compound; system; method; remark; result
In-Ga-Zn oxide (amorphous, 1:3:6 metal atomic ratio); 21 Ga atoms, undefected host, quenched structure no. 8; r2SCAN with semicore states; "such values missed their lab check; a learned potential made the glass"; "all-site mean magnitude of C_Q (eQV_zz/h) for ⁷¹Ga 15.4 MHz; mean absolute ⁷¹Ga quadrupolar coupling constant C_Q over the 20 sites coordinated by 4 O atoms 15.2 MHz"
In-Ga-Zn oxide (amorphous, 1:2:1 metal atomic ratio); 36 Ga atoms, undefected host, quenched structure no. 6; LAK on r2SCAN geometries; "such values missed their lab check; a learned potential made the glass"; "all-site mean magnitude of C_Q (eQV_zz/h) for ⁷¹Ga 17.7 MHz; mean absolute ⁷¹Ga quadrupolar coupling constant C_Q over the 30 sites coordinated by 4 O atoms 17.8 MHz; mean absolute ⁷¹Ga quadrupolar coupling constant C_Q over the 6 sites coordinated by 5 O atoms 17.1 MHz"
amorphous Ga-Zn oxide (Ga:Zn = 1:2); 24 Ga atoms, defect-free, quenched sample 4; r2SCAN with semicore states; "such values missed their lab check; a learned potential made the glass"; "all-site mean magnitude of C_Q (eQV_zz/h) for ⁷¹Ga 15.7 MHz; mean absolute ⁷¹Ga quadrupolar coupling constant C_Q over the 19 sites coordinated by 4 O atoms 16.3 MHz; mean absolute ⁷¹Ga quadrupolar coupling constant C_Q over the 5 sites coordinated by 5 O atoms 13.6 MHz"
amorphous In-Ga mixed oxide with a molar In-to-Ga ratio of 2:1; 24 Ga atoms, undefected host, quenched structure no. 8; LAK on r2SCAN geometries; "such values missed their lab check; a learned potential made the glass"; "all-site mean magnitude of C_Q (eQV_zz/h) for ⁷¹Ga 15.1 MHz; mean absolute ⁷¹Ga quadrupolar coupling constant C_Q over the 10 sites coordinated by 4 O atoms 14.8 MHz; mean absolute ⁷¹Ga quadrupolar coupling constant C_Q over the 12 sites coordinated by 5 O atoms 13.9 MHz"
amorphous In-Ga-Zn oxide (In:Ga:Zn = 10:1:1); 6 Ga atoms, defect-free, quenched sample 7; r2SCAN with semicore states; "such values missed their lab check; a learned potential made the glass"; "all-site mean magnitude of C_Q (eQV_zz/h) for ⁷¹Ga 15.9 MHz; mean absolute ⁷¹Ga quadrupolar coupling constant C_Q over the 4 sites coordinated by 4 O atoms 14.4 MHz"
amorphous Ga-Zn mixed oxide with a molar Ga-to-Zn ratio of 5:1; 60 Ga atoms, undefected host, quenched structure no. 4; LAK on r2SCAN geometries; "such values missed their lab check; a learned potential made the glass"; "all-site mean magnitude of C_Q (eQV_zz/h) for ⁷¹Ga 16.4 MHz; mean absolute ⁷¹Ga quadrupolar coupling constant C_Q over the 31 sites coordinated by 4 O atoms 17.8 MHz; mean absolute ⁷¹Ga quadrupolar coupling constant C_Q over the 28 sites coordinated by 5 O atoms 15.4 MHz"